Compound & Space group & Case & Theory & E_vac − E_F [eV] \\
\hline
NiZnSb(110) slab & F-43m & NSP calculation & r2SCAN & 4.69 \\
Ba3CaCu5Ag(001) slab & P2_1/m & - & r2SCAN & 2.45 \\